- BaGe7P12 [R-3]: r2SCAN shifted to the HSE06 gap calculated offset of the absorption onset above the band gap 0.14 eV, absorption threshold for vertical transitions at α = 10 μm⁻¹ 2.27 eV, coefficient of direct absorption for 589 nm light 3.9 per μm, η_max of an ideal 0.5 μm thick solar cell (direct transitions only) 24.5 %
- LaSbTe [Pnma]: r2SCAN+rVV10 shifted to the HSE06 gap calculated offset of the absorption onset above the band gap 0.44 eV, absorption threshold for vertical transitions at α = 10 μm⁻¹ 1.28 eV, coefficient of direct absorption for 589 nm light 28 per μm, η_max of an ideal 0.5 μm thick solar cell (direct transitions only) 8.5 %
- ZrGeTeSe3 [Cmc21]: r2SCAN+rVV10 shifted to the HSE06 gap calculated offset of the absorption onset above the band gap 0.26 eV, absorption threshold for vertical transitions at α = 10 μm⁻¹ 1.56 eV, coefficient of direct absorption for 589 nm light 14 per μm, η_max of an ideal 0.5 μm thick solar cell (direct transitions only) 24.0 %
- PBr7 [Pnma]: r2SCAN+rVV10 shifted to the HSE06 gap calculated offset of the absorption onset above the band gap 0.06 eV, absorption threshold for vertical transitions at α = 10 μm⁻¹ 2.64 eV, coefficient of direct absorption for 589 nm light 0.00 per μm, η_max of an ideal 0.5 μm thick solar cell (direct transitions only) 12.7 %